[PBEsol] SnFe3 in Pm-3m, #221, (111)-oriented surface, 6.5 Å film: surface energy σ = 1.41 J/m^2
[r²SCAN] PtZr2Mg in P4mm, #99, (110)-oriented surface, 11.7 Å film: surface energy σ = 1.54 J/m^2
[r²SCAN] Al2NiRhLa in P4/nmm, #129, (100)-oriented surface, 6.4 Å film: surface energy σ = 1.48 J/m^2
[AM05] BiCuSF2 in Cmcm, #63, (110)-oriented surface, 7.3 Å film (remark: doubtful: it includes the strain energy of another functional's geometry): surface energy σ = 0.34 J/m^2
[PBEsol] Ga5AgCa6 in Cmmm, #65, (100)-oriented surface, 7.7 Å film (remark: doubtful: the cells may differ in a second way, such as a distortion that only some of them made, so their differences needn't come from the stated change): surface energy σ = 0.81 J/m^2
[r2SCAN+SOC] Ti3Zr2Si4 in P21/c, #14, (010)-oriented surface, 10.2 Å film (remark: doubtful: it includes the strain energy of another functional's geometry): surface energy σ = 2.48 J/m^2
[HSE06] Ag4Zn in C2/m, (110) surface, 10.2 Å film (remark: doubtful: it includes the strain energy of another functional's geometry): surface energy σ = 0.99 J/m^2
[r²SCAN] Cu4Ag2Ni in I4mm, #107, (100)-oriented surface, 4.1 Å film (remark: doubtful: the cells may differ in a second way, such as a distortion that only some of them made, so their differences needn't come from the stated change): surface energy σ = 1.60 J/m^2
[HSE06] Cu2CaSrAs2 in P-3m1, #164, (11-20)-oriented surface, 8.3 Å film: surface energy σ = 0.94 J/m^2
[EAM (force field)] Co2CuAl4 in I4/mmm, (110) surface, 9.8 Å film: surface energy σ = 1.26 J/m^2
[MACE-MPA-0 (machine-learned potential)] GaMg3 in P-6m2, #187, (11-20)-oriented surface, 7.9 Å film: surface energy σ = 0.66 J/m^2
[CHGNet 0.3.0+D3(BJ) (machine-learned potential)] vacancy-ordered double perovskite Rb2PdBr6 in Fm-3m, (110) surface, 3.6 Å film: surface energy σ = 0.24 J/m^2
[vdW-DF-C09] Zr4ZnIn in C2/m, (010) surface, 7.8 Å film (remark: doubtful: it includes the strain energy of another functional's geometry): surface energy σ = 1.97 J/m^2
[LDA] Ta4Nb3 in R-3m, (0001) surface, 6.6 Å film (remark: doubtful: it includes the strain energy of another functional's geometry): surface energy σ = 2.90 J/m^2
[r²SCAN] ScNdGe in I4/mmm, #139, (001)-oriented surface, 7.9 Å film: surface energy σ = 0.71 J/m^2
[SOGGA] YCaO4 in Cm, #8, (010)-oriented surface, 7.5 Å film (remark: doubtful: it includes the strain energy of another functional's geometry): surface energy σ = 0.97 J/m^2
[HISS+SOC] CoRuLaB2 in I-4m2, #119, (100)-oriented surface, 9.4 Å film (remark: doubtful: it includes the strain energy of another functional's geometry): surface energy σ = 2.41 J/m^2
[HSE06] InZnSc in P63mc, #186, (11-20)-oriented surface, 6.7 Å film (remark: doubtful: it includes the strain energy of another functional's geometry): surface energy σ = 1.32 J/m^2
[PET-OMAD-S (machine-learned potential)] potassium bismuth sulfide in P-3m1, #164, (10-10)-oriented surface, 10.5 Å film: surface energy σ = 0.33 J/m^2
[HISS] V5Cr4Ni in P4/mmm, (101) surface, 8.5 Å film (remark: doubtful: it includes the strain energy of another functional's geometry): surface energy σ = 3.12 J/m^2
[r²SCAN] ScBN2 in P3m1, #156, (11-20)-oriented surface, 9.1 Å film: surface energy σ = -2.05 J/m^2
[PBEsol] AlInCr4C2 in P-6m2, #187, (11-20)-oriented surface, 5.7 Å film: surface energy σ = 2.51 J/m^2
[PET-OMat-S (machine-learned potential)] Au4NiY5 in P4/mmm, #123, (101)-oriented surface, 6.9 Å film: surface energy σ = 0.97 J/m^2
[PET-OMat-S (machine-learned potential)] Ga2Ag3Sr in C2/m, #12, (110)-oriented surface, 8.2 Å film: surface energy σ = 0.70 J/m^2
[PBEsol] Al4Y5La in P4/mmm, #123, (110)-oriented surface, 5.0 Å film: surface energy σ = 1.12 J/m^2
[PBEsol] RuTlCs2F6 in Fm-3m, #225, (110)-oriented surface, 13.0 Å film: surface energy σ = 0.20 J/m^2
[PET-MAD-S 1.6 (machine-learned potential)] ordered Rb0.5K0.5C in Pnma, #62, (010)-oriented surface, 11.4 Å film: surface energy σ = 0.27 J/m^2
[PET-MAD-S 1.6 (machine-learned potential)] ZnAg2CaF8 in C2/m, #12, (010)-oriented surface, 3.4 Å film: surface energy σ = 0.44 J/m^2
[r²SCAN] HfInSe2 in R3m, (11-20) surface, 3.6 Å film (remark: doubtful: it includes the strain energy of another functional's geometry): surface energy σ = 0.44 J/m^2
[PET-OMAD-S (machine-learned potential)] Au3Y2La3 in Immm, #71, (001)-oriented surface, 10.9 Å film: surface energy σ = 1.17 J/m^2
[PBEsol] dysprosium monosulfide in Fm-3m, #225, (110)-oriented surface, 7.8 Å film (remark: not the ground state; doubtful: the run may have ended in a false, metastable or unconverged electronic or spin state): surface energy σ = 1.23 J/m^2
[HISS+SOC] GaZnTiZr in I-4m2, #119, (100)-oriented surface, 8.3 Å film (remark: doubtful: it includes the strain energy of another functional's geometry): surface energy σ = 1.84 J/m^2